First-principles data

| formula | space group | case | functional | remark | result |
|---|---|---|---|---|---|
| intermetallic CaLa$_{3}$Ir | P2$_{1}$ | - | r2SCAN | - | unsigned quadrupole coupling constant (QCC) of Ir 502 MHz; maximum iridium nuclear quadrupole resonance (NQR) frequency 272 MHz |
| Cs$_{4}$FeSe$_{4}$ (cesium iron selenide) | P4$_{2}$/nmc | - | r2SCAN+rVV10 shifted to the HSE06 gap | - | direct-transition absorption onset at α = 10 × 10⁴ cm⁻¹ 1.45 eV |
| In0.4375Ga0.5625P0.3125Sb0.6875/InP on InP(001) | - | - | HSE06 + spin-orbit coupling | - | ΔE$_{c}$ (InP relative to In$_{0.4375}$Ga$_{0.5625}$P$_{0.3125}$Sb$_{0.6875}$) -0.266 eV; calculated energy gap of In$_{0.4375}$Ga$_{0.5625}$P$_{0.3125}$Sb$_{0.6875}$ 0.551 eV |
| FeNpI6 | P-31m | - | r2SCAN+U+rVV10 | - | formation energy relative to the convex hull 13 meV/atom |
| intermetallic ZrMn$_{4}$Ni$_{15}$ | P4/mmm | - | r2SCAN + spin-orbit coupling | - | MAE/V -0.12 MJ/m³; magnetic anisotropy ΔE -0.013 meV per magnetic atom |
| YAg$_{7}$F$_{12}$ (yttrium silver fluoride) | P$\bar{1}$ | - | r2SCAN | - | m$_{e}$* 25.00 m₀ |
| Ca4 N4 Si1 | P2$_{1}$/c | - | r2SCAN + spin-orbit coupling | The holes are so heavy that they may hop rather than move in bands, which the calculation assumes | intrinsic Seebeck coefficient along the direction of highest electrical conductivity at 900 K -944 μV K⁻¹; Seebeck coefficient S of the undoped material at 900 K along the axis of second-highest conductivity -974 μV K⁻¹; S (undoped, third-best conducting axis, 900 K) -926 μV K⁻¹ |
| Y2Rh4IrB4 | Fmmm | - | r2SCAN | - | principal EFG component V$_{zz}$ at the Ir site 19.1 ×10²¹ V/m²; asymmetry parameter η of the Ir EFG tensor 0.59; unsigned quadrupole coupling constant (QCC) of Ir 376 MHz; maximum iridium nuclear quadrupole resonance (NQR) frequency 199 MHz |
| intermetallic Fe$_{4}$CoNi | C2/m | - | r2SCAN + spin-orbit coupling | - | orbital magnetic moment of cobalt with spins along [201] 0.064 μ_B |
| C$_{14}$H$_{10}$Au$_{2}$CuN$_{6}$ | P2$_{1}$/c | 197Au Mössbauer spectroscopy | r2SCAN+rVV10 | - | Au quadrupole splitting -9.90 mm/s; principal EFG component V$_{zz}$ at the Au site -93.3 ×10²¹ V/m²; asymmetry parameter η of the Au EFG tensor 0.05 |
| bixbyite In2O3 | Ia-3 | As on O's site, in the growth that favours it most | r2SCAN with HSE06 band edges | further charges may be stable | formation energy in the +3 charge state with the Fermi level at the valence band maximum -2.81 eV; formation energy in the +2 charge state with the Fermi level at the valence band maximum -0.41 eV; formation energy in the +1 charge state with the Fermi level at the valence band maximum 1.17 eV |
| RbCuUS$_{3}$ (rubidium copper uranium sulfide) | Cmcm | - | r2SCAN | - | magnetization M 0.33 μ_B/atom |
| SrLa$_{2}$F$_{8}$ (strontium lanthanum fluoride) | Cm | electrons in the conduction band | HSE06 + spin-orbit coupling | - | S at carrier concentration 1e+18 cm⁻³ and T = 300 K -469 μV K⁻¹; S at carrier concentration 1e+19 cm⁻³ and T = 300 K -274 μV K⁻¹; S at carrier concentration 1e+20 cm⁻³ and T = 300 K -107 μV K⁻¹; S at carrier concentration 1e+21 cm⁻³ and T = 300 K -27 μV K⁻¹ |
| HgRuF$_{6}$ (mercury ruthenium fluoride) | P$\bar{1}$ | - | r2SCAN | - | principal EFG component V$_{zz}$ at the Hg site 13.4 ×10²¹ V/m²; asymmetry parameter η of the Hg EFG tensor 0.78; unsigned quadrupole coupling constant (QCC) of Hg 125 MHz; maximum mercury nuclear quadrupole resonance (NQR) frequency 68.6 MHz |
| Na4OsO5 | I4 | - | r2SCAN shifted to the HSE06 gap | - | optical constant n at 589 nm 0.36 |
| NpPuI$_{6}$ (neptunium plutonium iodide) | C2/c | - | r2SCAN+rVV10 | - | formation energy relative to the convex hull 33 meV/atom |